{"formula": "tungsten arsenide WAs2", "sg": "#12", "case": "+2.4% (001) biaxial strain", "xc": "LDA", "electronic DOS in a window of about ±0.2 eV centered on the Fermi energy [states/eV per atom]": 0.469}
{"formula": "Pd7Pb intermetallic", "sg": "#225", "case": "P = 6 GPa", "xc": "r2SCAN+SOC", "electronic DOS in a window of about ±0.2 eV centered on the Fermi energy [states/eV per atom]": 1.094}
{"formula": "SiC", "sg": "#115", "case": "-1% (001) biaxial strain", "xc": "r²SCAN", "electronic DOS in a window of about ±0.2 eV centered on the Fermi energy [states/eV per atom]": 0.226, "strain-induced change in total energy [meV/atom]": 1.908, "direction-averaged in-plane stress σip (positive for tension) [GPa]": -3.081}
{"formula": "MgAu2Ga intermetallic", "sg": "#225", "case": "+1.6% (001) biaxial strain", "xc": "PBEsol", "electronic DOS in a window of about ±0.2 eV centered on the Fermi energy [states/eV per atom]": 0.285, "average band velocity magnitude at EF [10⁵ m/s]": 10.89}
{"formula": "Ni3Au2AgGa2 intermetallic", "sg": "#38", "xc": "PBEsol", "electronic DOS in a window of about ±0.2 eV centered on the Fermi energy [states/eV per atom]": 0.548}
{"formula": "LiRhNiGa intermetallic", "sg": "#216", "xc": "LDA", "electronic DOS in a window of about ±0.2 eV centered on the Fermi energy [states/eV per atom]": 0.333, "average band velocity magnitude at EF [10⁵ m/s]": 5.996, "Hill-averaged shear modulus GH [GPa]": 76.01, "Young's modulus (Voigt–Reuss–Hill average) [GPa]": 198.6, "C11 [GPa]": 240.0, "C12 [GPa]": 136.4}
{"formula": "potassium titanium nitride K2TiN2", "sg": "#164", "case": "-1.2% (0001) biaxial strain", "xc": "HSE06", "electronic DOS in a window of about ±0.2 eV centered on the Fermi energy [states/eV per atom]": 0.357, "strain-induced change in total energy [meV/atom]": 3.469, "direction-averaged in-plane stress σip (positive for tension) [GPa]": -2.440}
{"formula": "Cu4NiCd intermetallic", "sg": "#123", "xc": "MS-B86bl", "electronic DOS in a window of about ±0.2 eV centered on the Fermi energy [states/eV per atom]": 0.359}
{"formula": "vanadium hafnium selenide VHf2Se6", "sg": "#162", "xc": "BEEF-vdW", "electronic DOS in a window of about ±0.2 eV centered on the Fermi energy [states/eV per atom]": 0.520, "spin polarisation of the electronic states near the Fermi level [%]": 80.83, "maximum atom-resolved spin moment [μ_B]": 1.366}
{"formula": "BiFe2AlO6", "sg": "P4/mmm", "xc": "PBEsol", "electronic DOS in a window of about ±0.2 eV centered on the Fermi energy [states/eV per atom]": 0.465, "spin polarisation of the electronic states near the Fermi level [%]": -41.76, "maximum atom-resolved spin moment [μ_B]": 2.416}
{"formula": "Sr3ScPt4", "sg": "P4/mmm", "xc": "mBEEF", "remark": "doubtful", "electronic DOS in a window of about ±0.2 eV centered on the Fermi energy [states/eV per atom]": 0.391}
{"formula": "UPt2Sn intermetallic", "sg": "#194", "case": "+0.8% (0001) biaxial strain", "xc": "PBEsol", "electronic DOS in a window of about ±0.2 eV centered on the Fermi energy [states/eV per atom]": 1.579, "spin polarisation of the electronic states near the Fermi level [%]": 42.20, "maximum atom-resolved spin moment [μ_B]": 1.147, "strain-induced change in total energy [meV/atom]": 1.029, "direction-averaged in-plane stress σip (positive for tension) [GPa]": 1.086}
{"formula": "VMnCoNi intermetallic", "sg": "#47", "xc": "PBEsol", "remark": "doubtful", "electronic DOS in a window of about ±0.2 eV centered on the Fermi energy [states/eV per atom]": 0.931, "average band velocity magnitude at EF [10⁵ m/s]": 2.834, "spin polarisation of the electronic states near the Fermi level [%]": 6.00, "maximum atom-resolved spin moment [μ_B]": 1.724, "MCA energy (positive for easy-axis anisotropy) [meV/atom]": -0.018, "E_MCA/V (easy axis positive) [MJ/m³]": -0.268}
{"formula": "Sn2Te3", "sg": "R-3m", "case": "+3.6% biaxial strain in the (0001) plane", "xc": "rev-vdW-DF2", "electronic DOS in a window of about ±0.2 eV centered on the Fermi energy [states/eV per atom]": 0.577, "direction-averaged in-plane stress σip (positive for tension) [GPa]": 0.899}
{"formula": "Co5Al intermetallic", "sg": "#189", "xc": "LDA", "electronic DOS in a window of about ±0.2 eV centered on the Fermi energy [states/eV per atom]": 1.301, "spin polarisation of the electronic states near the Fermi level [%]": -59.14, "maximum atom-resolved spin moment [μ_B]": 1.328}
{"formula": "Ir3PtNi2 intermetallic", "sg": "#156", "xc": "LDA", "electronic DOS in a window of about ±0.2 eV centered on the Fermi energy [states/eV per atom]": 1.576, "spin polarisation of the electronic states near the Fermi level [%]": -27.66, "maximum atom-resolved spin moment [μ_B]": 0.589, "orbital part of the moment on the most strongly magnetic element [μ_B]": 0.049}
{"formula": "PdB", "sg": "Cmcm", "xc": "optB88-vdW", "electronic DOS in a window of about ±0.2 eV centered on the Fermi energy [states/eV per atom]": 0.387, "average band velocity magnitude at EF [10⁵ m/s]": 5.264}
{"formula": "TiNb4 intermetallic", "sg": "#12", "xc": "vdW-DF-cx", "electronic DOS in a window of about ±0.2 eV centered on the Fermi energy [states/eV per atom]": 1.459}
{"formula": "Pt5Co2Sn intermetallic", "sg": "#139", "xc": "HSE06", "electronic DOS in a window of about ±0.2 eV centered on the Fermi energy [states/eV per atom]": 0.300, "spin polarisation of the electronic states near the Fermi level [%]": 23.89, "maximum atom-resolved spin moment [μ_B]": 2.414}
{"formula": "Nb3C2N", "sg": "#71", "xc": "OFR2", "electronic DOS in a window of about ±0.2 eV centered on the Fermi energy [states/eV per atom]": 0.385}
{"formula": "Y4Zn3In intermetallic", "sg": "#166", "xc": "MGGAC", "electronic DOS in a window of about ±0.2 eV centered on the Fermi energy [states/eV per atom]": 0.714}
{"formula": "tantalum titanium selenide TaTi2Se6", "sg": "#12", "case": "-2.4% (001) biaxial strain", "xc": "HSEsol", "electronic DOS in a window of about ±0.2 eV centered on the Fermi energy [states/eV per atom]": 0.307}
{"formula": "Ru3Ir intermetallic", "sg": "#71", "case": "in the Fe3Ir lattice", "xc": "TM", "electronic DOS in a window of about ±0.2 eV centered on the Fermi energy [states/eV per atom]": 1.621, "average band velocity magnitude at EF [10⁵ m/s]": 3.409}
{"formula": "Al4Bi2SeS", "sg": "#119", "xc": "PBEsol", "electronic DOS in a window of about ±0.2 eV centered on the Fermi energy [states/eV per atom]": 0.284}
{"formula": "MnFe6 intermetallic", "sg": "#12", "xc": "PBEsol", "remark": "not the ground state; doubtful", "electronic DOS in a window of about ±0.2 eV centered on the Fermi energy [states/eV per atom]": 1.554, "spin polarisation of the electronic states near the Fermi level [%]": -5.12, "maximum atom-resolved spin moment [μ_B]": 0.775}
{"formula": "Mg6SnAl intermetallic", "sg": "#123", "case": "+0.5% (100) biaxial strain", "xc": "PBEsol", "electronic DOS in a window of about ±0.2 eV centered on the Fermi energy [states/eV per atom]": 0.425, "strain-induced change in total energy [meV/atom]": 0.348, "direction-averaged in-plane stress σip (positive for tension) [GPa]": 0.459}
{"formula": "V2MoNi intermetallic", "sg": "#123", "xc": "rSCAN", "electronic DOS in a window of about ±0.2 eV centered on the Fermi energy [states/eV per atom]": 1.242, "average band velocity magnitude at EF [10⁵ m/s]": 2.415}
{"formula": "TiNbZn4", "sg": "F-43m", "case": "-1.5% biaxial strain in the (001) plane", "xc": "OFR2", "electronic DOS in a window of about ±0.2 eV centered on the Fermi energy [states/eV per atom]": 1.052}
{"formula": "U2Pt2In intermetallic", "sg": "#127", "xc": "PBEsol", "remark": "not the ground state", "electronic DOS in a window of about ±0.2 eV centered on the Fermi energy [states/eV per atom]": 2.635, "spin polarisation of the electronic states near the Fermi level [%]": 67.52, "maximum atom-resolved spin moment [μ_B]": 1.536}
{"formula": "Ni4Cu3Ag2 intermetallic", "sg": "#44", "xc": "PBEsol", "electronic DOS in a window of about ±0.2 eV centered on the Fermi energy [states/eV per atom]": 1.074, "spin polarisation of the electronic states near the Fermi level [%]": -33.43, "maximum atom-resolved spin moment [μ_B]": 0.177}
{"formula": "AlNi intermetallic", "sg": "#12", "case": "+1.5% (001) biaxial strain", "xc": "r²SCAN", "electronic DOS in a window of about ±0.2 eV centered on the Fermi energy [states/eV per atom]": 0.401, "strain-induced change in total energy [meV/atom]": 5.367, "direction-averaged in-plane stress σip (positive for tension) [GPa]": 4.578}
{"formula": "SnAsTe3", "sg": "#11", "xc": "TPSS", "electronic DOS in a window of about ±0.2 eV centered on the Fermi energy [states/eV per atom]": 0.431}